{"formula": "ordered Sn0.25Ge0.75S0.75Te0.25", "sg": "Pm", "xc": "r2SCAN+rVV10", "hole effective mass mh* harmonically averaged over directions [m0]": 0.745, "ω_max(Γ) of the simulation cell [1/cm]": 317.9}
{"formula": "HfVPd2Si4", "sg": "P4/mmm", "xc": "PET-MAD-S 1.6 (machine-learned potential)", "elastic tensor component C44 [GPa]": 61.72, "νH": 0.361, "longitudinal acoustic velocity (polycrystalline average) [km s⁻¹]": 5.305, "S-wave velocity of the polycrystalline material [km s⁻¹]": 2.477, "Debye temperature ΘD from the average sound velocity [K]": 343.5}
{"formula": "Sc5Al2N7", "sg": "R-3m", "case": "+1% (0001) biaxial strain", "xc": "DFT-r2SCAN", "calculated energy band gap [eV]": 0.66}
{"formula": "Cd4MgS5", "sg": "R3m", "xc": "PET-OMat-S (machine-learned potential)", "lowest q = 0 optical phonon frequency ν_opt (minus sign if imaginary) [1/cm]": 30.50, "average lattice thermal conductivity at room temperature [W/m-K]": 9.496, "κL perpendicular to c at room temperature [W/m-K]": 10.48, "lattice thermal conductivity in the c direction at room temperature [W/m-K]": 7.532, "Tr(κL)/3 at room temperature with zero isotopic mass variance [W/m-K]": 9.823}
{"formula": "Sc4Zn3CdSn4", "sg": "Imm2", "xc": "PET-OMAD-S (machine-learned potential)", "mean atomic volume [A^3/atom]": 19.9}
{"formula": "AgAu5In", "sg": "Cm", "xc": "PET-OMAD-S (machine-learned potential)", "G_VRH [GPa]": 23.32, "isotropic Young's modulus in the Voigt–Reuss–Hill (VRH) scheme [GPa]": 66.15, "ω_max(Γ) of the simulation cell [1/cm]": 140.3, "energy relative to the composition-weighted average of Ag6In and Au6In in their C2/m forms [meV per atom]": -22.51, "νH": 0.418, "longitudinal acoustic velocity (polycrystalline average) [km s⁻¹]": 3.176}
{"formula": "ordered NbAs0.25P0.75", "sg": "Pmm2", "case": "-4.5% (001) biaxial strain", "xc": "DFT-PBEsol", "D(E) averaged from about 0.2 eV below to about 0.2 eV above EF [states/eV per atom]": 0.241, "ΔE vs. the undeformed cell [meV per atom]": 77.50, "average in-plane normal stress (+ tensile, − compressive) [GPa]": -17.15}
{"formula": "TaRu5Al4", "sg": "P4/mmm", "xc": "DFT-PBEsol", "D(E) averaged from about 0.2 eV below to about 0.2 eV above EF [states/eV per atom]": 0.585, "G_VRH [GPa]": 117.3, "isotropic Young's modulus in the Voigt–Reuss–Hill (VRH) scheme [GPa]": 300.2, "elastic tensor component C11 [GPa]": 374.6, "elastic tensor component C12 [GPa]": 156.1, "elastic tensor component C13 [GPa]": 153.2}